DFT results

A Mn-for-Ni substitution (4-fold site) in Ni₃CoCa₂As₄ (C222) (site fraction 1/9) was studied in PBEsol (remark: doubtful), where its mean density of states in a window of roughly ±0.4 eV centred on E_F equals 0.577 states/eV per atom, its spin polarisation near the Fermi level equals -8.99 %, its total spin moment per cell equals 0.571 Bohr magnetons and its largest atomic spin magnetic moment equals 2.074 Bohr magnetons. Within HSE06, a (10-10)-oriented slab of In₂La₃Ge (thickness t ≈ 9 Å (ordered-cell indices), Al substitution at the outermost In sites) (remark: doubtful: this k-mesh is coarse for a metal) is found to have a work function of 2.83 eV. Al substituting for Si (site 5 of 6) in Ti3VSi8 (C2) (1 in 24) was studied in BEEF-vdW, where its mean density of states in a window of roughly ±0.4 eV centred on E_F equals 0.364 states/eV per atom. Within r²SCAN+SOC, an Al-for-Ga substitution in GaPtRh₂Sc₄ (R-3m) (site fraction 1/4) (remark: doubtful: it includes the strain energy of another functional's geometry) is found to have a substitutional energy of 0.39 eV. MoTa₂HfC₃ (Cm) was studied in HSE12s, where its calculated band gap equals 0.00 eV. A Cd-for-Al substitution (site 1 of 3) in Al₃Ga₃In₂N₈ (R3m) (with 16.7% cadmium) was studied in r²SCAN-L (remark: doubtful: the moment doesn't fit the electron count, so bands are partly filled on this k-mesh), where its total spin moment per cell equals 0.531 Bohr magnetons and its largest atomic spin magnetic moment equals 0.290 Bohr magnetons. Within HSE06, a neutral missing Ru atom (8-fold site) in Al₄CoRu₃ (P4/mmm) (32-atom supercell, referenced to the pure elements) (remark: doubtful: it includes the strain energy of another functional's geometry) is found to have a defect formation energy of 1.47 eV. Within rSCAN, InY₃Bi₄O₁₂ (P1) (remark: doubtful: it includes the strain energy of another functional's geometry) is found to have an enthalpy of formation of -2.35 eV atom⁻¹. Within HSE06, a neutral Te interstitial in Sn2BiSb3Te8 (Cm) (42-atom cell, from the pure elements) (remark: doubtful: it includes the strain energy of another functional's geometry) is found to have a defect formation energy of 1.34 eV. Within r2SCAN, the NiPt₂Co₂Fe₅(110) surface (P4mm) (3.8 Å thin film) is found to have a surface energy per unit area of 2.29 J/m2. A neutral Si antisite on the Co site in CoTiSi (P4/nmm) (supercell of 24 atoms) was studied in PBEsol, where its mean density of states in a window of roughly ±0.4 eV centred on E_F equals 0.629 states/eV per atom. Within HSE06, the Ga₃VNb₄(101) surface (I4/mcm) (4.4 Å thin film) is found to have a mean density of states in a window of roughly ±0.2 eV centred on E_F of 0.497 states/eV per atom. Within PBEsol, Al substituting for Ge (site 3 of 7) in Sn3Ge7Si2 (Cm) (1 in 21) is found to have a mean density of states in a window of roughly ±0.4 eV centred on E_F of 0.124 states/eV per atom. Within HSE06, the TaHfB₄(11-20) surface (P6/mmm) (4.7 Å thin film) is found to have a calculated band gap of 0.00 eV. Within TM, the AgPdZrMg(110) surface (F-43m) (9.3 Å thin film) is found to have a work function of 3.90 eV. A Nb-for-Al substitution in B2 AlPd (site fraction 1/16) was studied in MACE-MPA-0 (machine-learned potential), where its substitutional energy equals 2.02 eV. An Ag-for-Pd substitution (next to 12 Cu) in Cu₇Pd₃ (P-1) (site fraction 1/9) was studied in HSE06 (remark: doubtful: it includes the strain energy of another functional's geometry), where its substitutional energy equals 0.79 eV. An Er-for-Ag substitution in chalcopyrite silver thioaluminate (site fraction 1/8) was studied in PBEsol (remark: doubtful), where its total spin moment per cell equals 1.932 Bohr magnetons and its largest atomic spin magnetic moment equals 2.092 Bohr magnetons. MgCd5SeTe5 (Pm) was studied in DD-PBE0, where its calculated largest eigenvalue gap in the neighborhood of the Fermi level equals 1.653 eV and its calculated highest occupied to lowest unoccupied eigenvalue gap equals 1.653 eV. Within r2SCAN, a W-for-Ti substitution in FeV₃Ti₂ (R-3m) (site fraction 1/8) is found to have a mean density of states in a window of roughly ±0.4 eV centred on E_F of 0.753 states/eV per atom. Within PBEsol, the CuNiZrSi₂(100) surface (I-4m2) (5.6 Å thin film) is found to have a calculated band gap of 0.00 eV. Within LDA, a neutral Cu interstitial in MnS2O6F2 (P-3) (33-atom cell) is found to have a calculated largest eigenvalue gap in the neighborhood of the Fermi level of 2.381 eV and a calculated highest occupied to lowest unoccupied eigenvalue gap of 0.068 eV. Within PBEsol, Sn₄CuAu₂Co (P3m1) is found to have an elastic modulus C33 of 162.3 GPa, an elastic modulus C44 of 54.75 GPa, a Poisson's ratio (Voigt–Reuss–Hill average) of 0.344, a polycrystalline longitudinal elastic wave velocity v_l of 3.817 km/s, a polycrystalline transverse sound velocity of 1.859 km/s and a θ_D^el of 230.3 K. Within DD-r²SCANH, a neutral missing P atom in Ba₂Ca₂PBiO (I4mm) (supercell of 35 atoms) is found to have a calculated largest eigenvalue gap in the neighborhood of the Fermi level of 0.284 eV and a largest atomic spin magnetic moment of 0.015 Bohr magnetons. Within DD-r²SCANH, a Na-for-Sc substitution in WSc₆O₁₂ (R-3) (with 16.7% sodium) (remark: doubtful) is found to have a calculated largest eigenvalue gap in the neighborhood of the Fermi level of 2.485 eV. Experiment gives undoped Al4C3 (R-3m) a band gap of 2.0 eV (approximate value). A Rh-for-Al substitution (4-fold site) in rhombohedral tetraaluminium tricarbide (site fraction 1/28) was studied in HSE03, where its calculated largest eigenvalue gap in the neighborhood of the Fermi level equals 1.283 eV and its calculated highest occupied to lowest unoccupied eigenvalue gap equals 1.283 eV. Within r2SCAN, BaIr4Ge6 (I-42m) is found to have a mean density of states in a window of roughly ±0.4 eV centred on E_F of 0.224 states/eV per atom. PbZnF₆ (R-3) was studied in r2SCAN (remark: doubtful: it includes the strain energy of another functional's geometry), where its enthalpy of formation equals -2.29 eV atom⁻¹. Within HSE06, the (010) surface of wolframite-type GaTaO4 (P2/c) (16.7 Å film) is found to have a surface energy per unit area of 1.38 J/m2. Within OFR2, Co₂Lu₂Y₂Mg₃ (P2/m) is found to have a calculated band gap of 0.00 eV. The (001) surface of V2O3 (C2/m) (12.9 Å film) was studied in r2SCAN, where its net magnetization equals 0.60 μ_B/atom. Within r²SCAN+D3(BJ), a sheet of ZrTi2SnSe8 (C2/m) (2 layers) is found to have a work function of 5.86 eV.